DFT results

optB88-vdW on rev-vdW-DF2 geometries predicts that an ordered monolayer of the phosphonic acid C11H25O4P (R-PO(OH)2 → RPO3H* + H*, R = 11-hydroxyundecyl, H* on a surface anion) on pristine AlN(10$\bar{1}$0) (2.59 molecules/nm², 2 per cell) (remark: not checked against measurements; protons moved, so the layer isn't quite the equation's product) has an average reaction energy per adsorbate (uncoated surface and gas as reference, negative = favourable) of -7.88 eV.
optB88-vdW on rev-vdW-DF2 geometries gives an ordered monolayer of the amine C4H11N (R-NH2 → RNH2*, R = butyl) on clean rutile SnO$_{2}$ (110) surface (2.33 molecules/nm², 1 per cell) (remark: not checked against measurements; sensitive to the slab's thickness) an average reaction energy per adsorbate (uncoated surface and gas as reference, negative = favourable) of -2.32 eV.
rev-vdW-DF2 predicts that an ordered monolayer of the phosphonic acid C18H39O3P (R-PO(OH)2 → RPO3H* + ½ H2, R = octadecyl) on bare CoSi2(111), ending in a Si-Co-Si trilayer (4.1 molecules/nm², 2 per cell) (remark: not checked against measurements; a proton has passed between the heads, so the equation gives their average form; includes a rearrangement of the surface) has an average reaction energy per adsorbate (uncoated surface and gas as reference, negative = favourable) of -3.48 eV and a reaction energy per unit area relative to the uncoated surface and gas-phase molecules (negative = favorable) of -14.3 eV/nm².
BEEF-vdW on rev-vdW-DF2 geometries predicts that an ordered monolayer of the carboxylic acid C13H10O2 (R-COOH → RCOO* + ½ H2, R = biphenyl-4-yl) on bare Ag(111) (3.47 molecules per nm², 1 per cell) (remark: not checked against measurements) has an average reaction energy per adsorbate (uncoated surface and gas as reference, negative = favourable) of -0.47 eV and a bare-surface work function Φ$_{0}$ of 4.63 eV.
r²SCAN+rVV10 on rev-vdW-DF2 geometries gives an ordered monolayer of the sulfonic acid C18H38O3S (R-SO3H → RSO3* + H*, R = octadecyl, H* on a surface anion) on pristine GaN(10$\bar{1}$0) (3.04 molecules/nm², 1 per cell) (remark: not checked against measurements) an average reaction energy per adsorbate (uncoated surface and gas as reference, negative = favourable) of -5.45 eV.
r²SCAN+rVV10 on rev-vdW-DF2 geometries gives an ordered monolayer of the phosphonic acid C12H11O3P (R-PO(OH)2 → RPO3H* + H*, R = biphenyl-4-yl, H* on a surface anion) on clean rutile TiO$_{2}$ (110) surface (2.61 molecules/nm², 1 per cell) (remark: not checked against measurements; sensitive to the slab's thickness) an average reaction energy per adsorbate (uncoated surface and gas as reference, negative = favourable) of -3.48 eV.
optB88-vdW on rev-vdW-DF2 geometries gives an ordered monolayer of the alkyne C6H10 (R-C≡CH → RCC* + ½ H2, R = butyl) on clean Ir(111) (5.24 molecules/nm², 1 per cell) (remark: not checked against measurements; a thicker slab probably binds a little more strongly) an average reaction energy per adsorbate (uncoated surface and gas as reference, negative = favourable) of -1.66 eV.
r²SCAN+rVV10 on rev-vdW-DF2 geometries gives an ordered monolayer of the carboxylic acid C13H23F3O2 (R-COOH → RCOO* + ½ H2, R = 12,12,12-trifluorododecyl) on bare Co(0001) (4.76 molecules per nm², 1 per cell) (remark: not checked against measurements) an average reaction energy per adsorbate (uncoated surface and gas as reference, negative = favourable) of -2.05 eV and a bare-surface work function Φ$_{0}$ of 5.12 eV.
BEEF-vdW on rev-vdW-DF2 geometries gives an ordered monolayer of the carboxylic acid C3H6O2 (R-COOH → RCOO* + ½ H2, R = ethyl) on clean Pt(111) (4.28 molecules/nm², 2 per cell) (remark: not checked against measurements) an average reaction energy per adsorbate (uncoated surface and gas as reference, negative = favourable) of -0.07 eV and a bare-surface work function Φ$_{0}$ of 5.92 eV.
BEEF-vdW on rev-vdW-DF2 geometries predicts that an ordered monolayer of the thiol C4H10S (R-SH → RS* + H*, R = butyl, H* on a surface anion) on bare monoclinic ZrO2(001) (2.48 molecules per nm², 2 per cell) (remark: not checked against measurements; the surface may rebuild to a lower form) has an average reaction energy per adsorbate (uncoated surface and gas as reference, negative = favourable) of -1.28 eV.
BEEF-vdW on rev-vdW-DF2 geometries gives an ordered monolayer of the amine C4H11N (R-NH2 → RNH2*, R = butyl) on pristine RuO$_{2}$(110) (5.1 molecules/nm², 2 per cell) (remark: not checked against measurements; r2SCAN+rVV10's magnetism here may be an artefact; without spin, though the layer may be magnetic) an average reaction energy per adsorbate (uncoated surface and gas as reference, negative = favourable) of -1.15 eV.
BEEF-vdW on rev-vdW-DF2 geometries predicts that an ordered monolayer of the phosphonic acid C12H27O3P (R-PO(OH)2 → RPO3H* + ½ H2, R = dodecyl) on bare θ-TaN(0001), ending in Ta (3.84 molecules/nm², 2 per cell) (remark: not checked against measurements; the uncoated surface has a lower, rebuilt form; a head's P has sunk onto the metal, so it's no plain phosphonate; a packing with broken molecules is lower, so the layer may not last; a proton has passed between the heads, so the equation gives their average form) has an average reaction energy per adsorbate (uncoated surface and gas as reference, negative = favourable) of -3.51 eV.
rev-vdW-DF2 predicts that an ordered monolayer of the silanetriol C2H8O3Si (O-H* + R-Si(OH)3 → O-Si(OH)2R* + H2O, R = ethyl) on 4H-SiC(0001) slab whose top Si atoms each carry one OH (4.88 molecules/nm², 2 per cell) (remark: not checked against measurements; on the hexagonally stacked one of this polytype's two terraces; the silanes aren't cross-linked) has an average reaction energy per adsorbate (uncoated surface and gas as reference, negative = favourable) of -0.01 eV and a reaction energy per unit area relative to the uncoated surface and gas-phase molecules (negative = favorable) of 0.0 eV/nm².
BEEF-vdW on rev-vdW-DF2 geometries gives an ordered monolayer of the alkene C10H20 (Si-H* + R-CH=CH2 → Si-CH2CH2R*, R = octyl) on Si(110), with one H on each top Si atom (4.79 molecules per nm², 2 per cell) (remark: not checked against measurements) an average reaction energy per adsorbate (uncoated surface and gas as reference, negative = favourable) of -1.57 eV.
r²SCAN+rVV10 on rev-vdW-DF2 geometries predicts that an ordered monolayer of the phosphonic acid C18H39O3P (R-PO(OH)2 → RPO3* + H2, R = octadecyl) on clean Al(111) (3.63 molecules/nm², 1 per cell) (remark: not checked against measurements; a thicker slab binds a little more weakly) has an average reaction energy per adsorbate (uncoated surface and gas as reference, negative = favourable) of -4.72 eV.
optB88-vdW on rev-vdW-DF2 geometries gives an ordered monolayer of the phosphonic acid C11H25O3P (R-PO(OH)2 → RPO3H* + ½ H2, R = undecyl) on clean Ni(111) (3.85 molecules/nm², 1 per cell) (remark: not checked against measurements) an average reaction energy per adsorbate (uncoated surface and gas as reference, negative = favourable) of -2.72 eV.
rev-vdW-DF2 predicts that an ordered monolayer of the carboxylic acid C8H8O2 (R-COOH → RCOO* + H*, R = benzyl, H* on a surface anion) on bare α-Al2O3(0001) (2.56 molecules per nm², 1 per cell) (remark: not checked against measurements) has an average reaction energy per adsorbate (uncoated surface and gas as reference, negative = favourable) of -2.86 eV and a reaction energy per unit area relative to the uncoated surface and gas-phase molecules (negative = favorable) of -7.3 eV/nm².
rev-vdW-DF2 predicts that an ordered monolayer of the thiol C11H22S (R-SH → RS* + ½ H2, R = undec-10-enyl) on bare Cu(100) (3.94 molecules per nm², 1 per cell) (remark: not checked against measurements; without the metal adatoms that real thiolates bind) has an average reaction energy per adsorbate (uncoated surface and gas as reference, negative = favourable) of -2.27 eV and a reaction energy per unit area relative to the uncoated surface and gas-phase molecules (negative = favorable) of -8.9 eV/nm².
r²SCAN+rVV10 on rev-vdW-DF2 geometries predicts that an ordered monolayer of the carboxylic acid C19H38O2 (R-COOH → RCOO* + ½ H2, R = octadecyl) on pristine RuAl(110) (3.99 molecules/nm², 1 per cell) (remark: not checked against measurements; r2SCAN+rVV10's magnetism here may be an artefact) has an average reaction energy per adsorbate (uncoated surface and gas as reference, negative = favourable) of -2.84 eV and a bare-surface work function Φ$_{0}$ of 4.80 eV.
r²SCAN+rVV10 on rev-vdW-DF2 geometries predicts that an ordered monolayer of the alcohol C18H38O (R-OH → RO* + H*, R = octadecyl, H* on a surface anion) on bare Ga$_{2}$O$_{3}$(010) in its β phase (1.46 molecules/nm², 1 per cell) (remark: not checked against measurements; the uncoated surface has a lower, rebuilt form; includes a rearrangement of the surface) has an average reaction energy per adsorbate (uncoated surface and gas as reference, negative = favourable) of -4.05 eV.
BEEF-vdW on rev-vdW-DF2 geometries predicts that an ordered monolayer of the phosphonic acid C6H7O3P (R-PO(OH)2 → RPO3H* + ½ H2, R = phenyl) on bare ZrN(100) (3.82 molecules per nm², 2 per cell) (remark: not checked against measurements) has an average reaction energy per adsorbate (uncoated surface and gas as reference, negative = favourable) of -3.78 eV and a bare-surface work function Φ$_{0}$ of 2.70 eV.
BEEF-vdW on rev-vdW-DF2 geometries predicts that an ordered monolayer of the phosphonic acid C4H11O3P (R-PO(OH)2 → RPO3H* + H*, R = butyl, H* on a surface anion) on bare rutile GeO2(110) (4.2 molecules per nm², 3 per cell) (remark: not checked against measurements; sensitive to the slab's thickness; not every molecule is bonded to the surface; protons moved, so the layer isn't quite the equation's product) has an average reaction energy per adsorbate (uncoated surface and gas as reference, negative = favourable) of -1.89 eV.
optB88-vdW on rev-vdW-DF2 geometries gives an ordered monolayer of the thiol C18H38S (R-SH → RS* + ½ H2, R = octadecyl) on bare TiC(100) (4.29 molecules per nm², 2 per cell) (remark: not checked against measurements) an average reaction energy per adsorbate (uncoated surface and gas as reference, negative = favourable) of -2.75 eV.
BEEF-vdW on rev-vdW-DF2 geometries predicts that an ordered monolayer of the thiol C11H22S (R-SH → RS* + ½ H2, R = undec-10-enyl) on clean Ta(110) (5.21 molecules/nm², 2 per cell) (remark: not checked against measurements) has an average reaction energy per adsorbate (uncoated surface and gas as reference, negative = favourable) of -2.82 eV and a bare-surface work function Φ$_{0}$ of 5.01 eV.